Computed values

cubic ZnO (F-43m), missing O atom, in the growth that favours it most | r²SCAN with HSE06 band edges (remark: further charges may be stable) | defect formation energy ΔHD,q (q = +2, EF = EV) -2.10 eV | defect formation energy ΔHD,q (q = +1, EF = EV) -0.44 eV | defect formation energy ΔHD,q (q = 0, EF = EV) 0.85 eV